| compound | space group | case | method | result |
|---|---|---|---|---|
| CaZr2Ag2 | I4/mmm | - | DFT-PBEsol | ρ_0 × λ (∥ c) 15.65 10⁻¹⁶ Ω m² |
| LaNi2P2 | I4/mmm | -1% isotropic strain within the (001) plane | DFT (r2SCAN) | ρ_0 × λ (∥ c) 11.58 10⁻¹⁶ Ω m²; strain energy -3.160 meV atom⁻¹; mean in-plane normal stress in the tension-positive convention 1.498 GPa |
| ScHfSn | P4/nmm | - | DFT-PBEsol | ρ_0 × λ (∥ c) 51.07 10⁻¹⁶ Ω m² |
| MgIr2Sn2 | P-3m1 | - | DFT (r2SCAN) | ρ_0 × λ (∥ c) 19.96 10⁻¹⁶ Ω m² |
| Ti2Cu2C | R-3m | - | DFT (r2SCAN) | ρ_0 × λ (∥ c) 19.38 10⁻¹⁶ Ω m² |
| Mg4La | I4/m | - | DFT (r2SCAN) | ρ_0 × λ (∥ c) 21.73 10⁻¹⁶ Ω m² |
| Ti4RhAg | P4/mmm | - | DFT (r2SCAN) | ρ_0 × λ (∥ c) 26.66 10⁻¹⁶ Ω m² |
| Zr2TaC2N | I4/mmm | - | DFT (r2SCAN) | ρ_0 × λ (∥ c) 11.02 10⁻¹⁶ Ω m² |
| WPtRh | I4mm | - | r2SCAN+rVV10 | ρ_0 × λ (∥ c) 19.04 10⁻¹⁶ Ω m² |
| BaAu3 | R-3m | - | DFT (r2SCAN) | ρ_0 × λ (∥ c) 86.43 10⁻¹⁶ Ω m² |
| Be5Sc | P6/mmm | - | DFT (r2SCAN) | ρ_0 × λ (∥ c) 11.72 10⁻¹⁶ Ω m² |
| Y3N2 | P-3m1 | - | DFT-PBEsol | ρ_0 × λ (∥ c) 121.3 10⁻¹⁶ Ω m² |
| Ga2AlAs3 | P-3m1 | - | DFT-PBEsol | ρ_0 × λ (∥ c) 8.791 10⁻¹⁶ Ω m² |
| LiMg | P-6m2 | - | AM05 | ρ_0 × λ (∥ c) 12.58 10⁻¹⁶ Ω m² |
| Ti2NbGe3 | P-6m2 | - | DFT (r2SCAN) | ρ_0 × λ (∥ c) 25.53 10⁻¹⁶ Ω m² |
| HfNb2CN2 | I4mm | - | DFT (r2SCAN) | ρ_0 × λ (∥ c) 148.3 10⁻¹⁶ Ω m² |
| V | Im-3m | -1.5% uniaxial strain along [111] | DFT (LDA) | ρ_0 × λ (∥ c) 3.415 10⁻¹⁶ Ω m² |
| MgAl5 | P-6m2 | - | DFT (r2SCAN) | ρ_0 × λ (∥ c) 8.344 10⁻¹⁶ Ω m² |
| BaPt2Zn2 | I4/mmm | - | DFT (r2SCAN) | ρ_0 × λ (∥ c) 21.19 10⁻¹⁶ Ω m² |
| YPt3B2 | P6/mmm | - | DFT (r2SCAN) | ρ_0 × λ (∥ c) 5.487 10⁻¹⁶ Ω m² |
| ScSbSe | P4/nmm | - | DFT-PBEsol | ρ_0 × λ (∥ c) 106.1 10⁻¹⁶ Ω m² |
| CuZn2Ga | P4/mmm | - | DFT (r2SCAN) | ρ_0 × λ (∥ c) 12.80 10⁻¹⁶ Ω m² |
| ScSi2 | I41/amd | same cell size and shape as YSi2 | DFT-PBEsol | ρ_0 × λ (∥ c) 9.813 10⁻¹⁶ Ω m² |
| TaZn | P4/mmm | - | optB88-vdW | ρ_0 × λ (∥ c) 22.79 10⁻¹⁶ Ω m² |
| MgRu2Al3 | P4/mmm | - | DFT (r2SCAN) | ρ_0 × λ (∥ c) 29.17 10⁻¹⁶ Ω m² |
| Si2Al | P4/mmm | same cell size and shape as Ga2Al | DFT (r2SCAN) | ρ_0 × λ (∥ c) 4.971 10⁻¹⁶ Ω m² |
| CaPt2BP | I4mm | on the lattice of CaCo2BP | DFT (r2SCAN) | ρ_0 × λ (∥ c) 8.683 10⁻¹⁶ Ω m² |
| ZrWAg | P4/nmm | - | DFT (r2SCAN) | ρ_0 × λ (∥ c) 16.48 10⁻¹⁶ Ω m² |
| Ta2TiMo3 | P4/mmm | - | DFT (r2SCAN) | ρ_0 × λ (∥ c) 6.452 10⁻¹⁶ Ω m² |
| Ta3W2 | I4/mmm | - | DFT-PBEsol | ρ_0 × λ (∥ c) 8.471 10⁻¹⁶ Ω m² |
| Ru2Ga3 | I4/mmm | same cell size and shape as Ru2Al3 | DFT (r2SCAN) | ρ_0 × λ (∥ c) 19.95 10⁻¹⁶ Ω m² |
| Cu2As | P4/nmm | - | DFT (r2SCAN) | ρ_0 × λ (∥ c) 13.35 10⁻¹⁶ Ω m² |